Within LAK ΔSCF on r2SCAN geometries, a Ga atom (with a share of the trapped electrons; neighbours O at 1.87, 1.87 and 1.93 Å; nearest metal Zn at 2.32 Å; 3.42 Å from the defect) at an O vacancy holding one H (charge -1; as H on metal; the missing O was bonded to 1 In and 2 Zn; nearest metals Zn at 1.9 Å, In at 2.4 Å, Zn at 2.8 Å, Ga at 3.2 Å and Ga at 3.4 Å) in InGaZnO4 (amorphous, low density, 5.24 g/cm³) (remark: not checked against measurements; a learned potential made the glass; metals trap two of the electrons, and in HSE06 such forms are almost never as stable as charge +1; without the cell's charged background, about 0.2 eV higher per unit of positive charge) is found to have a Ga 2p core-level binding energy shift relative to the Ga average in the defect-free film of -0.83 eV.
Within LAK ΔSCF on r2SCAN geometries, the nearest metal to an H on metal at interstitial H (charge -1) in amorphous Ga2O3 (remark: not checked against measurements; a learned potential made the glass; without the cell's charged background, about 0.2 eV higher per unit of positive charge; some sites aren't minima in HSE06; some sites include a lasting rearrangement of the glass; most sites probably have a lower form) is found to have a site-averaged Ga 2p CLS (16 Ga sites, site BE minus mean Ga BE in the defect-free film) of -0.35 eV, a lowest Ga 2p binding energy shift among 16 Ga sites with respect to the Ga average in the defect-free film of -0.86 eV, a Ga 2p core-level binding energy shift relative to the Ga average in the defect-free film (maximum over 16 sites where the atom is Ga) of 0.11 eV, a Ga 2p core-level shift (CLS) from the mean Ga 2p binding energy of the defect-free film, averaged over the 9 sites with 3 O and 1 H nearest neighbours of -0.21 eV and a Ga 2p core-level shift (CLS) from the mean Ga 2p binding energy of the defect-free film, averaged over the 6 sites with 4 O and 1 H nearest neighbours of -0.47 eV.